DFT results

At the HISS level, Br$_{\mathrm{O}}$ in monoclinic hafnium oxide (P2$_1$/c) (on O bonded to 3 Hf at 2.08 Å on average, magnetization 1 μB per cell at charge +2 and 0 μB per cell at charge +1) (remark: it has rearranged away from the named sites; one charge is never the lowest (negative U); such values missed their lab check) shows a 0 K emission peak width (FWHM) for capture of a CBM electron by the +2 charge state of 0.55 eV.